Calculated properties

Formula  System  Theory  Remark  Result
gaseous AlH(OMe)  name: hydrido(methoxo)aluminium  ωB97M-V//ωB97X-D3(BJ)  not checked against measurements  first vertical ionization energy 7.60 eV; adiabatic ionisation potential (AIP) 6.71 eV; vertical electron affinity EA_v 0.81 eV; adiabatic electron affinity (AEA) 1.21 eV; VDE of the anion 1.51 eV
gaseous BH(NHMe)2  name: bis(methylamino)borane  B2GP-PLYP-D3(BJ)//ωB97X-D3(BJ)  -  first vertical ionization energy 8.45 eV